First-principles data

Task: estimate the DFT (PBE) result for Cs₂Ag₂Br₅I (space group Fmm2).
Answer: frequency of the lowest Γ-point optical mode (negative values denote imaginary frequencies) 15.37 cm-1